First-principles data

| formula | symmetry | case | theory | remark | static εr | experimental value |
|---|---|---|---|---|---|---|
| Cs₂KLa₃Te₆ | C2/m | - | r²SCAN | - | 12 | - |
| MgZnHgO3 | P2/m | - | GGA-PBEsol | doubtful | 15 | - |
| ZnInGaSe₄ | I-4 | - | r²SCAN+D4 | - | 10 | - |
| KTlBa₂Br₆ | R3 | - | r²SCAN | - | 7 | - |
| CsPbIrH₆ | P3m1 | - | r²SCAN | - | 18 | - |
| Sn₃PO₄F₃ | R3 | - | r²SCAN | - | 16 | - |
| Cd₅In₂S₈ | I-4m2 | - | r²SCAN | - | 9 | - |
| SrCaPbSnO₆ | Pc | - | r²SCAN | - | 18 | - |
| AuAlS₂ | C2/c | - | r²SCAN | - | 12 | - |
| hexagonal La₂O₃ | P-3m1 | - | GGA-PBEsol | - | 27 | static permittivity 30 (approximate value) |
| KBiSSe | R3m | - | GGA-PBEsol | - | 32 | - |
| Pb₃ZnSTe₂Se | Pm | +2.4% uniaxial strain along [001], other dimensions held | GGA-PBEsol | doubtful | 37 | - |
| MgZn₂O₃ | Cmc2₁ | - | r²SCAN | - | 8 | - |
| KLi₂SbSe₄ | I-42m | - | GGA-PBEsol | doubtful | 9 | - |
| CaSnO₃ | Cmcm | +1% uniaxial strain along [100] | GGA-PBEsol | - | 14 | unstrained CaSnO3 (perovskite, Pnma): static permittivity 14 (ceramic, 293 K, at 1 MHz) |
| Cs₃K₃Br₂ClI₃ | Cm | - | r²SCAN | - | 5 | - |
| La₄Ti₃O₁₂ | R-3 | - | r²SCAN | - | 58 | - |
| CaGeO₃ perovskite | Pnma | +1% uniaxial strain along [001], other dimensions held | GGA-PBEsol | - | 20 | CaGeO3 (perovskite, Pnma): static permittivity 25 (approximate, decompressed high-pressure phase, infrared reflectivity) |
| Mg2TaN3 | Cmc21 | - | r²SCAN | - | 9 | - |
| Li2GeF6 | P-31m | on the lattice of Li2SnF6 | r²SCAN | doubtful: two programs disagree under PBEsol | 11 | - |
| In₅GaAl₂O₁₂ | P1 | +3% biaxial strain in the (100) plane, other dimensions held | GGA-PBEsol | - | 15 | - |
| K₂SiP₂ | Ibam | - | GGA-PBEsol | - | 10 | - |
| orthorhombic LaYO₃ | - | - | GGA-PBEsol | - | 42 | LaYO3 (Pnma): static permittivity 29 (film, La2O3 and Y2O3 combined 1:1) |
| Ba₂NF | R-3m | at 2 GPa | r²SCAN | doubtful | 92 | - |